DFT results

[DD-r2SCAN] monoclinic indium gallium zinc oxide [P2/m], oxygen-oxygen pair (O_i–O_i), no cation disorder, net spin moment per supercell 1 μB in charge state -1 and 0 μB in charge state -2 (remark: one charge is never the lowest (negative U); the pair isn't bound at some charges; such barriers missed their lab check, and real ones can be far lower): classical capture barrier from the configuration-coordinate curves (electron capture at charge -1) = 0.00 eV, Marcus capture barrier (electron capture at charge -1) = 0.00 eV, Marcus capture barrier (hole capture at charge -2) = 0.33 eV
[HSE06 hybrid DFT] rutile tin(IV) oxide [P42/mnm], mercury substituting for tin, spin state with total moment 1 μB for defect charge +1 and 2 μB for defect charge 0 (remark: such barriers missed their lab check, and real ones can be far lower): classical capture barrier from the configuration-coordinate curves (electron capture at charge +1) = 0.39 eV, Marcus capture barrier (electron capture at charge +1) = 0.59 eV, classical capture barrier from the configuration-coordinate curves (hole capture at charge 0) = 0.02 eV, Marcus capture barrier (hole capture at charge 0) = 0.03 eV
[HISS] cubic BAs [F-43m], Cu on B's site, net spin 2 μB at charge 0 and 1 μB at charge -1 (remark: the spin is unsure; from an extrapolated curve; such barriers missed their lab check, and real ones can be far lower): classical capture barrier from the configuration-coordinate curves (hole capture at charge -1) = 0.68 eV
[HISS] zircon-type hafnium(IV) silicate, boron substituting for silicon, spin state with total moment 1 μB for defect charge 0 and 0 μB for defect charge -1 (remark: the carrier changes its orbital on the way; from an extrapolated curve; such barriers missed their lab check, and real ones can be far lower): classical capture barrier from the configuration-coordinate curves (hole capture at charge -1) = 0.01 eV